compound & space group & case & theory & λ_ep & electron mean free path λ (300 K) [nm] \\
\hline
cubic Rh₂CuGa & Fm3̄m & on the lattice of Rh2CuSn & DFT (r2SCAN) & 0.303 & 9.256 \\
orthorhombic Sc₄BSe₃ & Cmmm & - & DFT (r2SCAN) & 0.231 & 9.579 \\
cubic MgLu₃O & Pm3̄m & - & DFT (r2SCAN) & 0.405 & 6.315 \\
orthorhombic WB₂ & Pmmn & - & DFT (r2SCAN) & 0.214 & 21.91 \\